Computed values

| formula | space group | functional | result |
|---|---|---|---|
| Sn<sub>2</sub>YO<sub>3</sub>F | #44 | r²SCAN+rVV10 | density 6.02 g/cm³; energy above competing phases 122 meV/atom; cohesive energy 5.51 eV/atom |
| IrTh<sub>2</sub>H<sub>3</sub>O<sub>2</sub> | #107 | r²SCAN+rVV10 | density 11.63 g/cm³; energy above competing phases 81 meV/atom; cohesive energy 6.02 eV/atom; states at Fermi level 0.10 per eV per atom |
| Cu<sub>2</sub>SiO<sub>6</sub>Se | #2 | r²SCAN+rVV10 | density 4.18 g/cm³; energy above competing phases 42 meV/atom; cohesive energy 4.74 eV/atom |
| Zn<sub>3</sub>Cu<sub>8</sub>Ti<sub>4</sub>Sc | #221 | PBEsol | density 7.22 g/cm³; energy above competing phases 87 meV/atom; states at Fermi level 0.71 per eV per atom |